DFT results

Q: What does SCAN+rVV10 give for AgCd$_2$GaO$_4$ (silver cadmium gallium oxide) (Fmm2)?
A: The density of states within about 0.4 eV of the Fermi level is 0.253 states/eV per atom.

Q: What does DFT-LDA give for WV$_2$CN$_2$ (Fmmm) (keeping the CrV$_2$CN$_2$ lattice)?
A: The density of states within about 0.4 eV of the Fermi level is 0.696 states/eV per atom.

Q: What does DFT (PBEsol) give for Hf2NiCu3AlGa (P3m1) (at 7.5 GPa)?
A: The density of states within about 0.4 eV of the Fermi level is 0.416 states/eV per atom.

Q: What does TASK give for Ti3Al3CN5 (P3m1)?
A: The density of states within about 0.4 eV of the Fermi level is 0.179 states/eV per atom.

Q: What does hybrid DFT (HSE06) give for intermetallic Zr$_2$PdAuGa$_2$ (P3m1) (ordered P3m1 structure with 25% unlike-atom pairs)?
A: The density of states within about 0.4 eV of the Fermi level is 0.393 states/eV per atom.

Q: What does OFR2 give for CuSn$_2$O$_3$ (copper tin oxide) (P4mm) (+1.5% strain along the [110] axis, no transverse cell relaxation)?
A: The density of states within about 0.4 eV of the Fermi level is 0.278 states/eV per atom.

Q: What does DFT-LDA give for Cd$_7$S$_5$SeTe (R3m)?
A: The density of states within about 0.4 eV of the Fermi level is 0.154 states/eV per atom.

Q: What does vdW-DF give for intermetallic TaRhGa (Pnma)?
A: The density of states within about 0.4 eV of the Fermi level is 0.602 states/eV per atom.

Task: estimate the DFT (r2SCAN) result for Ti$_{15}$Cd$_6$Bi$_2$As (titanium cadmium bismuth arsenide) (Fmmm).
Answer: density of states within about 0.4 eV of the Fermi level 0.925 states/eV per atom

Q: What does DFT (r2SCAN) give for W4ReMo3Sn4 (Amm2) (+0.75% biaxial strain in the (100) plane)?
A: The density of states within about 0.4 eV of the Fermi level is 0.402 states/eV per atom, the energy relative to the unstrained cell is 2.263 meV/atom and the mean in-plane stress, positive in tension is 2.470 GPa.

Task: estimate the rSCAN result for Si$_2$CGe (Cmm2) (+3% axial strain in the [001] direction).
Answer: density of states within about 0.4 eV of the Fermi level 0.048 states/eV per atom

Q: What does DFT (PBEsol) give for intermetallic PdSn (Pnma)?
A: The density of states within about 0.4 eV of the Fermi level is 0.258 states/eV per atom.

Q: What does hybrid DFT (HSE06) give for V$_4$CoNi$_3$Si$_4$ (vanadium cobalt nickel silicide) (Pmm2) (pressurized to 8 GPa)?
A: The density of states within about 0.4 eV of the Fermi level is 0.295 states/eV per atom.

Task: estimate the HSE03 result for intermetallic HfMn$_2$Cu$_3$ (P4/mmm) (remark: doubtful: it relaxed to a cell whose proportions differ from the given one's by over 8%).
Answer: density of states within about 0.4 eV of the Fermi level 0.503 states/eV per atom, spin polarisation near the Fermi level 8.64 % and largest spin moment on one atom 4.484 μB

Task: estimate the DFT-LDA result for Ba$_3$MnSb$_2$O$_6$ (P$\bar{3}$m1).
Answer: density of states within about 0.4 eV of the Fermi level 0.216 states/eV per atom, spin polarisation near the Fermi level 9.12 % and largest spin moment on one atom 4.216 μB

Q: What does SOGGA give for intermetallic Co$_{10}$NiPtAl$_4$ (Imm2) (-4.5% strain along the [100] axis, no transverse cell relaxation)?
A: The density of states within about 0.4 eV of the Fermi level is 1.175 states/eV per atom, the spin polarisation near the Fermi level is -57.44 % and the largest spin moment on one atom is 1.339 μB.